complex formed between RhH(PF$_{3}$)$_{4}$ and OH prior to the gas-phase abstraction yielding Rh(PF$_{3}$)$_{4}$ and H$_{2}$O, spin-1/2 state by ωB97X-D3(BJ) => relative entropy at 298 K and 1 bar (vs. separated reactants) -92.9 J/(mol K), net Hirshfeld charge on the first reactant moiety 0.00 e, net spin population on the first reactant fragment 0.01
the transition state of the gas-phase protolysis IrCl3 + (CH3)3CNH2 → Ir((CH3)3CNH)Cl2 + HCl, triplet path by ωB97X-D3(BJ) => absolute value of the imaginary frequency 412 cm⁻¹, net Hirshfeld charge on the first reactant moiety -0.13 e, net spin population on the first reactant fragment 1.72
ZB indium monophosphide, In antisite on the P site, net magnetization 2 μB (q = +2), 3 μB (q = +1) by r²SCAN (remark: the spin is unsure; from an extrapolated curve; such barriers missed their lab check, and real ones can be far lower) => height of the crossing point above the initial-state minimum in the configuration coordinate diagram, electron capture at q = +2 0.27 eV, activation barrier for capture of an electron at charge +2, Marcus model 0.78 eV, non-radiative hole-capture barrier by Marcus theory, starting from charge state +1 0.05 eV
YAG (yttrium aluminium garnet), Pd interstitial by HSE06 (remark: a lower state may be missing; less sure for a partly filled d or f shell; the host's gap may be too narrow; this method missed its lab check) => (2+/3+) thermodynamic transition level above the valence band edge 0.74 eV, (2+/3+) thermodynamic transition level below the conduction band edge 5.54 eV, (+/2+) thermodynamic transition level above the valence band edge 2.60 eV, (+/2+) thermodynamic transition level below the conduction band edge 3.68 eV, (0/+) thermodynamic transition level above the valence band edge 3.37 eV, (0/+) thermodynamic transition level below the conduction band edge 2.92 eV
(0001)-oriented wurtzite Al$_{0.86}$B$_{0.14}$N between short-circuited (110)-oriented WSi$_{2}$ electrodes, 8 cation planes thick, ordered alloy with zigzag chains of the rarer cation, tetragonal WSi2 strained to fit the film, single domain by r2SCAN+rVV10 (remark: the same calculation in HSE06 missed its lab check; an interface reacted) => φ$_{Bn}$ at the interface where P points from the electrode into the film 3.06 eV, electron SBH at the interface on the head side of the polarization vector 2.55 eV, φ$_{Bp}$ at the interface where P points from the electrode into the film 2.01 eV, depth of the valence-band maximum below the electrode Fermi level (P toward the interface) 2.52 eV
TaSi$_{2}$ (tantalum disilicide) (space group P6$_{2}$22), Bi replacing Ta by RPBE on r2SCAN geometries (remark: not checked against measurements) => defect formation energy of dissolved Bi, chemical potentials fixed by bulk Bi and bulk Ta 6.41 eV
monoclinic gallium sesquioxide, Pt replacing Ga, charge 0, spin 1/2, on the Ga site with 6 O at a mean 2.00 Å, about C1 symmetry, nucleus: O with 2 Ga at 1.81 to 1.89 Å and 1 Pt at 2.23 Å, 2.23 Å from the atom with the most spin by r2SCAN on HSE06 geometries => electric quadrupole interaction constant eQV_zz/h of O-17 4.75 MHz, net unpaired spin inside the atomic Voronoi polyhedron 0.168 electrons
O-vacancy defect near the interface between Al$_{2}$O$_{3}$ and In$_{0.5}$Ga$_{0.5}$As(110), 0.8 Å into the amorphous Al2O3 from interface 2, the lower (110) face of In0.5Ga0.5As against Al2O3, at a site bonded to 2 Al + 1 Ga by HSE06 (remark: one site in one model; includes a wider rearrangement of the stack; not converged with the cell's size; this method missed its lab check) => effective electron correlation energy, U_eff, of the defect in charge state -1 0.42 eV
NiAl (space group Pm-3m), Be migration by the vacancy mechanism, on Al's site, paired with a vacancy of Al by optB86b-vdW on r2SCAN geometries (remark: not checked against measurements; an upper bound; activation energies built on it missed their lab check) => migration barrier in all three dimensions 1.85 eV, highest saddle-point energy for solute jumps, relative to the most stable solute–vacancy pair 1.70 eV
hydroxylated wurtzite ZnO(10$\bar{1}$0) with 3.0 terminal OH, 3.0 bridging OH and 3.0 H$_{2}$O per nm², O atom (in C2H3O2; bonded to C, and to Zn of the surface) of reacted acetic acid (split into C2H3O2 (on Zn) and H (on O)), coverage = 0.75/nm2 by r2SCAN on r2SCAN+rVV10 geometries (remark: other products may be lower) => atoms-in-molecules (AIM) charge on O in the ground state -1.26 e, Bader charge on O in the core-hole state, including the charge of the hole -0.75 e, adsorbate's uptake of Bader electrons in response to core ionisation (overstates the charge transfer) 0.19
TiC (titanium(IV) carbide) (space group Fm$\bar{3}$m), F interstitial, kick-out configuration with F on the C site, in equilibrium with 1 bar HF and 1 bar H$_{2}$, provided no compound precipitates by r2SCAN+rVV10 on rescaled r2SCAN geometries (remark: not checked against measurements) => log₁₀ c$_{eq}$ (dissolved F atoms per host atom, T = 100 °C) -29.1, log₁₀ c$_{eq}$ (dissolved F atoms per host atom, T = 400 °C) -17.9, log₁₀ c$_{eq}$ (dissolved F atoms per host atom, T = 800 °C) -12.6
Ta2N (space group P-31m), interstitial S, S takes a site of N and pushes that atom out, under 1 bar of S2, if no compound forms by r²SCAN (remark: not checked against measurements; the lowest interstitial has a host atom off its site, which may take a high barrier to reach; in the undisturbed crystal it would dissolve less, bind to vacancies more strongly and perhaps move faster) => log₁₀ c$_{eq}$ (dissolved S atoms per host atom, T = 100 °C) -35.3, log₁₀ c$_{eq}$ (dissolved S atoms per host atom, T = 400 °C) -22.0, log₁₀ c$_{eq}$ (dissolved S atoms per host atom, T = 800 °C) -15.8
quartz (silicon(IV) oxide) (space group P3$_{2}$21), P–Mg defect pair (P$_{Si}$–Mg$_{Si}$), most stable configuration of each charge state by HSEsol (remark: not checked against measurements) => minimum principal component of the elastic dipole tensor, charge state -1, Fermi level at the valence band maximum (positive for expansion) -2.4 eV, middle of the three eigenvalues of the elastic dipole P, charge state q = -1, Fermi level pinned at the VBM, P > 0 for expansion 0.0 eV, largest principal elastic dipole component, q = -1, Fermi level referenced to and set at the VBM (positive sign for lattice dilation) 7.6 eV
a-InZnO (In:Zn = 5:1), In atom (neighbours O at 2.10, 2.12, 2.15, 2.18 and 2.23 Å; nearest metal In at 3.04 Å; 2.2 Å from the defect) at an O vacancy with one H 3.6 Å away (charge 0; as H on metal; the missing O was bonded to 4 In; the metals nearest to the vacant site are In at 2.0 Å, In at 2.2 Å, In at 2.4 Å, In at 2.5 Å and In at 3.5 Å) by LAK on r2SCAN geometries (remark: not checked against measurements; a learned potential made the glass; it may ionize in a larger cell; the isotropic part lacks core polarization; this form is never the stable one in HSE06) => Fermi contact term for ¹¹⁵In 780 MHz, principal ¹¹⁵In hyperfine coupling constant of least magnitude 738 MHz, ¹¹⁵In hyperfine interaction along the principal axis of second-strongest coupling 739 MHz, principal value of A(¹¹⁵In) with the largest magnitude 862 MHz
extra iridium atom in amorphous SiOₓ where x = 1.75, charge state -1, averaged over the lowest-energy site in each cell by r²SCAN (remark: this method missed its lab check; the glass is a bond-switching model) => nearest-neighbour distance from Ir 2.24 Å
zinc-blende GaAs (space group F-43m), Si on Ga's site next to a vacancy of As, charge +1, spin 1/2, about Cs symmetry, nucleus: Ga with 4 As at 2.44 to 2.49 Å, 4.04 Å from the atom with the most spin by HSE06 (remark: this charge is never the stable one; the isotropic part lacks core polarization) => smallest-magnitude principal value of the ⁶⁹Ga hyperfine tensor 54.1 MHz, middle principal value of A(⁶⁹Ga) by magnitude 55.1 MHz, gallium-69 hyperfine parameter along the principal axis of strongest coupling 78.0 MHz
Cu/Ni(111) (single adatom, B step, triangular microfacet) by r2SCAN+rVV10 (remark: this method missed its lab check on barriers) => E$_{a}$ for hopping on the upper terrace 0.061 eV, activation energy for adatom hopping along the foot of the step 0.369 eV, barrier for adatom descent by rolling over the step edge, from the upper-edge site 0.625 eV, Ehrlich–Schwoebel barrier for hopping (step-descent saddle energy minus terrace saddle energy) 0.569 eV, step-down diffusion barrier via atomic exchange, relative to the upper-edge site 0.422 eV, excess energy of the exchange-descent transition state over the terrace-diffusion transition state 0.366 eV
antiferrodistortive strontium titanium trioxide, Co replacing Ti, net charge -1, spin quantum number 2, approx. C1 local symmetry by HSE06 (remark: the ground state is unsure; some of the distortion may be the host's own) => spin population summed over all Co atoms 3.19 electrons, spin population summed over all O atoms 0.74 electrons, spin population summed over all Sr atoms -0.01 electrons, spin population summed over all Ti atoms 0.08 electrons
bond scission of adsorbed SiH$_{3}$SiHSiH$_{3}$ that gives SiH$_{3}$SiH* and SiH$_{3}$* on the Si-terminated (110) surface of Mo$_{5}$Si$_{3}$ by harmonic transition-state theory on RPBE//rev-vdW-DF2 => log10 k$_{fwd}$ (s⁻¹) at 200 °C 7.8, log10 k$_{fwd}$ (s⁻¹) at 300 °C 8.7, log10 k$_{fwd}$ (s⁻¹) at 400 °C 9.3, log10 of the site-normalized backward rate constant in s⁻¹ at unit coverages, 300 °C 2.4
non-crystalline In–Ga–Zn oxide with [In]:[Ga]:[Zn] = 4:2:3, O atom (neighbours Ga at 1.87 Å (which has 5 O), Zn at 1.97 Å (4 O), In at 2.11 Å (6 O); 3.07 Å from the defect) at an O vacancy (charge 0; the missing O was bonded to 1 In, 1 Ga and 1 Zn; nearest metals In at 1.4 Å, Zn at 1.9 Å, Zn at 2.7 Å, Ga at 3.1 Å and In at 3.4 Å) by r2SCAN with half a core hole (remark: such values missed their lab check; a learned potential made the glass) => ΔE$_{onset}$ (O K-edge XAS, relative to the same atom without the defect) -0.11 eV, O K-edge XANES centroid shift (same atom, with defect minus without) 0.12 eV
a single Cr adatom at a close-packed step of Ag(100) by r2SCAN+rVV10 (remark: this method missed its lab check on barriers) => E$_{a}$ for hopping on the upper terrace 0.438 eV, activation energy for adatom hopping along the foot of the step 0.291 eV, barrier for adatom descent by rolling over the step edge, from the upper-edge site 0.664 eV, Ehrlich–Schwoebel barrier for hopping (step-descent saddle energy minus terrace saddle energy) 0.292 eV, step-down diffusion barrier via atomic exchange, relative to the upper-edge site 0.444 eV, excess energy of the exchange-descent transition state over the terrace-diffusion transition state 0.072 eV
additional phosphorus atom in the amorphous Ti$_{38}$B$_{25}$N$_{37}$ matrix, initial guess: largest voids, structure relaxed, mean across sites by PBEsol on r2SCAN geometries (remark: not checked against measurements; a learned potential made the glass) => incorporation energy with respect to bulk P 0.31 eV
wurtzite aluminium nitride (space group P6$_{3}$mc), Zr–Mg defect pair (Zr$_{Al}$–Mg$_{Al}$), charge +1, spin 1/2, about Cs symmetry, nucleus: N with 3 Al at 1.91 Å and 1 Mg at 2.18 Å, with the most spin by HSE06 => a$_{iso}$(¹⁴N) 17.1 MHz, ¹⁴N anisotropic hyperfine constant b (A∥ = a + 2b) 31.0 MHz, quadrupolar coupling constant C$_{Q}$ for nitrogen-14 5.16 MHz, nuclear quadrupole coupling asymmetry η 0.01, net unpaired spin inside the atomic Voronoi polyhedron 0.652 electrons, net s-electron spin within the atom's projector augmented-wave sphere 0.015 electrons
amorphous HfO2 on monolayer WSe2, Hf atom (bonded to 6 O at 2.01 to 2.18 Å; 2.2 Å from the defect's centre; 6.0 Å into the amorphous HfO2 from the interface) at an O vacancy (charge +2; 6.4 Å into the amorphous HfO2 from the interface) in a stack by PBEsol ΔSCF on HSE06+D3(BJ) geometries (remark: atoms' shifts narrowly missed their lab check; one small model of the interface; includes a wider rearrangement of the stack; an unsure alignment; atoms move off their sites; the defect has rebonded away from its first site; the frozen core made Hf's shifts 21% too large in test molecules) => E$_{B}$(Hf 4f, with defect) − E$_{B}$(Hf 4f, same atom without defect) 0.37 eV, Hf 4f chemical shift due to initial-state effects, relative to the same atom in the defect-free system 0.41 eV, final-state term of ΔE$_{B}$(Hf 4f) relative to the same atom in the defect-free model -0.04 eV
Ta(110) (clean surface), ordered monolayer of the phosphonic acid C11H23O3P (R-PO(OH)2 → RPO3H* + ½ H2, R = undec-10-enyl), Γ = 5.21 molecules nm⁻², 2/cell by optB88-vdW on rev-vdW-DF2 geometries (remark: not checked against measurements; noisy by about 0.05 eV) => Φ$_{bare}$ 4.99 eV
non-crystalline In–Ga–Zn oxide with [In]:[Ga]:[Zn] = 2:3:1, O atom (neighbours Zn at 1.89 Å (which has 4 O), Ga at 2.06 Å (5 O), In at 2.12 Å (6 O), In at 2.14 Å (6 O)), defect-free, quenched sample 1, rearranged to a lower-energy structure, broadened by 1 eV, energy axis aligned to the experimental ZnO peak by r2SCAN with a full core hole (remark: such values missed their lab check; a learned potential made the glass) => photon energy at which the O K-edge absorption cross section first reaches 0.25 Mb 532.29 eV, intensity-weighted mean energy of the O K-edge absorption (528–548 eV) 538.96 eV, oxygen K-edge absorption peak energy (1st of 4 peaks) 534.5 eV, E$_{peak}$ (O K-edge XAS, 2nd of 4 peaks) 536.5 eV, O K-edge absorption peak energy (3rd of 4 peaks) 539.5 eV, photon energy of the 4th of 4 absorption maxima at the oxygen K edge 542.2 eV
hydroxylated hexagonal-phase La$_{2}$O$_{3}$ (0001) (OH coverage = 10.0 nm⁻²), reaction OH* + NH3 → NH2* + H2O (surface group's replacement), 1.20 nm² surface cell by r2SCAN+rVV10 (remark: the product isn't quite the equation's) => La-N bond length of the newly formed bond in the product 2.49 Å, H-O bond length of the newly formed bond in the product 0.96 Å
ordered ZnSe$_{0.25}$S$_{0.75}$ (space group P$\bar{4}$3m), Rh replacing Zn, ordered alloy by r²SCAN (remark: the spin is unsure) => unpaired-spin count for q = +2 1, unpaired-spin count for q = 0 3, unpaired-spin count for q = -1 2, m$_{loc}$(Rh), q = +2, PAW-sphere projection 0.53 μ_B, m$_{loc}$(Rh), q = 0, PAW-sphere projection 1.90 μ_B, m$_{loc}$(Rh), q = -1, PAW-sphere projection 1.41 μ_B
amorphous Si$_{52}$N$_{56}$H$_{16}$ (a model of Si-rich SiN:H at 13 at.% H concentration), one Ar atom, at one cell's bottleneck, in a ring of 6 Si and 4 N atoms, centred 1.06 Å from the nearest atom of the undisturbed glass, closest contact Ar to H 2.13 Å by r2SCAN on r2SCAN+rVV10 geometries (remark: not checked against measurements; the glass is a bond-switching model) => E$_{a}$ for permeation (highest transition state on the easiest route through the glass vs. the free gas) 5.67 eV, E$_{a}$ for diffusion (highest transition state on the easiest route through the glass vs. the most stable site) 5.09 eV
a-InZnO (In:Zn = 1:2), O atom (bonded to 1 In and 2 Zn; 2.90 Å from the defect) at an O vacancy with one H 2.6 Å away (charge -1; as H on metal; the missing O was bonded to 2 In and 1 Zn; the metals nearest to the vacant site are Zn at 1.7 Å, In at 1.7 Å, In at 1.9 Å, In at 3.2 Å and Zn at 3.7 Å) by LAK on r2SCAN geometries (remark: such values missed their lab check; a learned potential made the glass; metals trap two of the electrons, and in HSE06 such forms are almost never as stable as charge +1) => ¹⁷O C_Q 2.93 MHz
corundum (aluminum(III) oxide), Ni interstitial, neutral defects, 1 × 10²⁰ cm⁻³, 300 K, RTA by PBEsol (partly with r2SCAN force constants) + T-matrix and Boltzmann transport (remark: the same calculation in r2SCAN missed its lab check) => frequency below which phonons contribute 50% of κ$_{L}$ 5.0 THz, phonon mean free path (MFP) at which cumulative κ reaches 50% of the total 30 nm
beta-trisilicon tetranitride (space group P6$_{3}$/m), O–Hf defect pair (O$_{N}$–Hf$_{Si}$), charge +1, on the N site with 3 Si at 1.73 Å, atom: O with 2 Si at 1.72 to 1.73 Å and 1 Hf at 2.04 Å, part of the defect by r²SCAN => QTAIM atomic charge of O in the ground state -1.59 e